Task: estimate the MACE-MPA-0 (machine-learned potential) result for Co3SiGe (Cm).
Answer: alloy formation enthalpy from the P-3m1 parent compounds Co3Si2 and Co3Ge2 11.08 meV atom⁻¹

Task: estimate the HSE06 result for As substituting for Si (AsSi) (6-fold site) in Zr2Ni12Si7 (P-3) (1 in 14).
Answer: N(E) within ~0.4 eV of EF 0.359 states/eV per atom

Q: What does r2SCAN give for SrAlGaS4 (I222)?
A: The ΘD (elastic) is 326.8 K.

Q: What does r2SCAN+D3(BJ) give for a neutral Ru antisite on the W site (RuW) in WRu5Si4 (P4/mmm) (40-atom cell)?
A: The N(E) within ~0.4 eV of EF is 0.250 states/eV per atom.

Task: estimate the r2SCAN result for a (11-20)-oriented surface of RhNiCu2 (R-3m) (3.9 Å film).
Answer: total magnetic moment per atom 0.3 Bohr magnetons per atom

Task: estimate the LDA result for Cr substituting for Ti (CrTi) in C15 TiCo2 (1 in 8) (remark: doubtful: it includes the strain energy of another functional's geometry).
Answer: substitutional energy 3.1 eV

Q: What does HISS give for a (010)-oriented surface of MgCoAs (Pnma) (7.9 Å film) (remark: doubtful)?
A: The computed electronic band gap is 0.4 eV.

Q: What does LDA give for the (11-20) surface of RbCrSe2 (P-3m1) (7.6 Å film)?
A: The vacuum work function is 3.3 eV.

Task: estimate the LAK result for Y2Si2O7 (P4_32_12) (remark: doubtful: it includes the strain energy of another functional's geometry).
Answer: formation energy -3.6 eV/atom

Q: What does HSE06 give for the (001) surface of Y6CoCu5 (Immm) (21.6 Å film) (remark: doubtful: it includes the strain energy of another functional's geometry)?
A: The surface energy per unit area is 1.1 J m⁻².

Q: What does PBEsol give for IrB (P-6m2)?
A: The N(E) within ~0.2 eV of EF is 0.398 states/eV per atom and the mean Fermi velocity ⟨vF⟩ is 4.269 10⁵ m/s.

Task: estimate the vdW-DF2 result for a neutral Sb antisite on the Cu site (SbCu) (site 1 of 11) in Cu11Sb3 (Pm) (28-atom cell, Cu-rich) (remark: doubtful: it includes the strain energy of another functional's geometry).
Answer: E_f 2.4 eV

Task: estimate the HSE06 result for a neutral Ni vacancy (site 3 of 3) in Ca4Ni3Bi8 (P-4m2) (30-atom cell, from the pure elements) (remark: doubtful: it includes the strain energy of another functional's geometry).
Answer: E_f 0.2 eV

Q: What does PBEsol give for a (10-10)-oriented surface of MnNiSe2 (P-3m1) (12.6 Å film)?
A: The surface energy per unit area is 0.6 J m⁻².

Task: estimate the r2SCAN+SOC result for Na substituting for Sr in SrCa7 (Fm-3m) (1 in 4).
Answer: substitutional energy 0.2 eV

Task: estimate the PBEsol result for a (11-20)-oriented surface of LaScSe2 (R-3m) (11.9 Å film).
Answer: surface energy per unit area 0.9 J m⁻²

Task: estimate the PBEsol result for a (101)-oriented surface of Y5CuGa4 (P4/mmm) (3.4 Å film).
Answer: surface energy per unit area 1.4 J m⁻²

Q: What does OFR2 give for Na substituting for Li (NaLi) in Li2Sn2Se3 (P-1) (1 in 10) (remark: doubtful: it includes the strain energy of another functional's geometry)?
A: The substitutional energy is 0.5 eV.

Q: What does MACE-MPA-0 (machine-learned potential) give for Zr2Ta2Rh (I4/mmm)?
A: The stiffness matrix element C44 is 46.35 GPa, the ν_VRH is 0.365, the isotropic aggregate VP is 4.441 km/s, the aggregate shear-wave velocity VS is 2.045 km/s and the ΘD (elastic) is 258.0 K.

Q: What does WC give for a neutral Pb vacancy (VPb) (site 3 of 3) in Pb3Sn2Se4Te (Cm) (30-atom cell, from the pure elements) (remark: doubtful: it includes the strain energy of another functional's geometry)?
A: The E_f is 1.7 eV.

Task: estimate the PBEsol+DMFT result for La2FeSnO6 (R-3) (remark: not the ground state).
Answer: computed electronic band gap 2.3 eV

Task: estimate the r2SCAN result for Cs2TlMnCl6 (Fm-3m).
Answer: volume per atom 31 Å^3/atom

Q: What does MACE-MPA-0 (machine-learned potential) give for a (110)-oriented surface of GaAlNP (Pmc2_1) (12.1 Å film)?
A: The surface energy per unit area is 0.7 J m⁻².

Task: estimate the rVV10 result for a nanosheet of WTe2 (P-6m2) (1 layer).
Answer: reciprocal of the direction-averaged inverse hole effective mass 0.422 m₀